We ran r2SCAN meta-GGA on Ni2RuZnGa2 [Pmma] and found that its average volume per atom is 12.4 Å³ per atom.
We ran r2SCAN meta-GGA on LaYAc2O6 [P21/c] and found that its formation energy is -3.65 eV/atom.
We ran our DFT code (LDA) on −2.5%-strained (111)-oriented diamond with a mixed 2:1 fluorine/hydrogen termination and found that its ΔE_graft is 0.641 eV per site, its IP is 6.60 eV and its electron affinity energy is 2.46 eV.
When TaVO5 [P4/n] is calculated with HSE06 hybrid DFT, the theoretical VBM–CBM gap is 3.32 eV.
We ran VASP (PBEsol with hybrid band edges) on 900 °C-grown Si_(1−x)Ge_x:B (x = 10%, B concentration 10^19.55 cm⁻³) (remark: in holes, at the solubility limit) and found that its log10 of the doping limit in cm⁻³ is 19.35.
We ran RPBE on Ir2Ga2B(100) surface [Immm] and found that its hydrogen adsorption energy calculated with the RPBE functional is -0.23 eV, its sulfur adsorption energy calculated with the RPBE functional is -1.00 eV and its difference in energy of adsorption (H minus S) at the GGA-RPBE level is 0.77 eV.
When Ca2PCl [I41/amd] is calculated with r2SCAN+rVV10, the formation energy is -1.98 eV/atom.
We ran r2SCAN meta-GGA on RbTmO2 [R-3m] (remark: 4f moments left out) and found that its magnetic moment is 0.00 μB/atom.
When Ga2SnO4Cl2 [C2/m] is calculated with r2SCAN+rVV10, the average volume per atom is 17.1 Å³ per atom.
We ran HSE06 hybrid DFT on YAlS3 [Pnma] and found that its theoretical VBM–CBM gap is 3.20 eV.
We ran r2SCAN meta-GGA on alpha-Na2MoO4 and found that its E_ST(h⁺) is 0.64 eV and its hole polaron level depth (ε_pol − E_VBM) is 1.61 eV.
We ran DFT (PBE) on YZrAs(001) surface [P4/nmm] and found that its surface energy is 0.97 J/m2.